| Crystal | Symmetry | Case | Theory | Remark | Result |
|---|---|---|---|---|---|
| MnS6F2 | C2/m, No. 12 | - | PBEsol+DMFT | - | largest screened d-shell local moment in the paramagnetic phase 4.890 μB; maximum short-time (τ = 0) d-shell moment 4.901 μB |
| SmFeGa | P4/nmm, No. 129 | in the SmFeSi lattice | PBEsol+DMFT | - | largest screened d-shell local moment in the paramagnetic phase 1.234 μB; maximum short-time (τ = 0) d-shell moment 2.091 μB; quasiparticle mass enhancement 2.249 |
| Mn4Se2STe | I-42m, No. 121 | - | PBEsol+DMFT | not the ground state | largest screened d-shell local moment in the paramagnetic phase 4.809 μB; maximum short-time (τ = 0) d-shell moment 4.828 μB |
| 1T-palladium diselenide | - | - | PBEsol+DMFT | - | largest screened d-shell local moment in the paramagnetic phase 0.037 μB; maximum short-time (τ = 0) d-shell moment 0.952 μB; quasiparticle mass enhancement 1.033 |